amorphous InGaZnO$_4$ with a low mass density of 4.75 g cm⁻³, O atom (neighbours Ga at 1.84 Å (which has 4 O), Zn at 1.98 Å (4 O), In at 2.11 Å (5 O); 3.14 Å from the defect) at an O vacancy (charge +2; the missing O was bonded to 2 In and 1 Ga; nearest metals In at 2.2 Å, Ga at 2.3 Å, Zn at 2.8 Å and In at 3.3 Å), spectrum broadened by 1 eV, photon energies calibrated using the experimental ZnO peak | LAK with a full core hole on r2SCAN geometries (remark: such values missed their lab check; a learned potential made the glass; includes a lasting rearrangement of the glass) | E$_{onset}$ (O K-edge, σ = 0.25 Mb) 531.79 eV | intensity-weighted mean energy of the O K-edge absorption (528–548 eV) 538.23 eV | photon energy of the 1st of 3 absorption maxima at the oxygen K edge 533.5 eV | position of the 2nd of 3 oxygen K-edge absorption peaks 535.6 eV | hν at O K-edge XAS peak 3 of 3 538.3 eV